Computed values

[HISS] Si_DB–F complex (Si back-bonded to Ge, O and Si) close to the interface of the HfO2/SiO2 bilayer with Si0.5Ge0.5(001) fully strained to Si, 0.6 Å into the Si0.5Ge0.5 from interface 1, the upper (001) face of Si0.5Ge0.5 against SiO2 (remark: one site in one model; shallow levels aren't counted; a lower structure may be missing): stable charge state across the Si0.5Ge0.5 band gap = 0.00 e
[TASK] O vacancy near the SiO2/Si0.5Ge0.5(001) interface, with Si0.5Ge0.5 strained to Si, 3.0 Å into the amorphous SiO2 from interface 2, at a site bonded to 2 Si (remark: one site in one model; shallow levels aren't counted): stable charge state across the Si0.5Ge0.5 band gap = 0.00 e